Calculated properties

- Mn$_3$Mg$_2$O$_8$ [Pmn2$_1$, #31]: r²SCAN+U K$_0$ 157 GPa
- TaMo5 [Cmmm]: r²SCAN ε$_2$^inter(0.5 eV) 40, ε$_2$^inter(0.75 eV) 22, ε$_2$^inter(1 eV) 27, ε$_2$^inter(1.25 eV) 33, ε$_2$^inter(1.5 eV) 33, ε$_2$^inter(2 eV) 27
- BaVO2(PO4) [P21/c]: r²SCAN modulus of rigidity 33.6 GPa, Young's modulus 87.4 GPa, transverse contraction ratio 0.30, density ρ 4.21 g/cc, B 68.5 GPa, A^U 0.84
- C12H14N2O4SZn [P-1]: HSE calculated band gap 3.34 eV
- Al$_2$IrNiCo$_2$Mn$_2$ [P$\bar{4}$m2, #115]: r²SCAN ε$_2$^inter(3 eV) 18, ε$_2$^inter(5 eV) 7.9
- TiGeSi [C2/c, #15]: r²SCAN mean interband ε″ (800–2500 nm) 26
- AlCo$_2$U$_2$ [P4/mbm, #127]: r²SCAN μ$_{0M}$ 0.42 T, spin polarization at E$_F$ 11 %
- CeLiOSe [P4/nmm, #129]: r²SCAN shifted to the HSE06 gap refractive index for 589 nm light polarised normal to the c axis 2.17, index of refraction for c-polarized light (589 nm) 2.13
- C$_{30}$H$_{20}$Cu$_4$N$_2$O$_{16}$ [P$\bar{1}$, #2]: r²SCAN+rVV10 electron DOS effective mass 18 m_0, effective density of states at the conduction band edge at room temperature 1.9e+21 per cm³, CB1–CB2 separation within the CBM spin channel 0.01 eV, valence-band density-of-states effective mass 9.5 m_0, effective density of states in the valence band at room temperature 7.3e+20 per cm³, energy separation to the next valence band of the same spin 0.00 eV
- La$_7$TlCl$_{12}$ [R$\bar{3}$, #148]: r²SCAN+rVV10 μ$_{0M}$ 0.038 T
- U$_3$RhCs$_2$O$_{12}$ [R$\bar{3}$m, #166]: r²SCAN average volume per atom 17.9 Å³/atom
- Au$_9$Zr [C2/m, #12]: r²SCAN average Bader volume per Zr atom 12.7 Å³, average Bader volume per Au atom 18.4 Å³
- GaZn$_5$Hf$_6$ [Immm, #71]: r²SCAN mean net atomic charge of Hf from Bader analysis 1.04 e, mean net atomic charge of Zn from Bader analysis -0.99 e, mean net atomic charge of Ga from Bader analysis -1.29 e
- Y$_4$SbTe$_3$ [I4/mmm, #139]: r²SCAN+rVV10 main component V$_{zz}$ of the EFG tensor at Sb -3.75 ×10²¹ V/m², asymmetry parameter η of the Sb EFG tensor 0.00, absolute value of eQV_zz/h at the antimony nucleus 49.2 MHz, maximum antimony nuclear quadrupole resonance (NQR) frequency 14.8 MHz
- Ti3CrB4 [Pm]: r²SCAN mean net atomic charge of Ti from Bader analysis 1.39 e, mean net atomic charge of Cr from Bader analysis 0.62 e, mean net atomic charge of B from Bader analysis -1.20 e
- HfInCuSe$_3$ [Cmcm, #63]: r²SCAN electron DOS effective mass 1.1 m_0, effective density of states at the conduction band edge at room temperature 2.8e+19 per cm³, energy separation to the next conduction band 0.00 eV, effective hole mass 0.67 m_0, valence-band density-of-states effective mass 1.5 m_0, effective density of states in the valence band at room temperature 4.8e+19 per cm³